How well do first-principles methods describe LaFePO (P4/nmm)?

### Band gap
| source | value | notes |
|---|---|---|
| expt. | 0 eV | a metal, no gap |
| r²SCAN | 0.09 eV | calculated |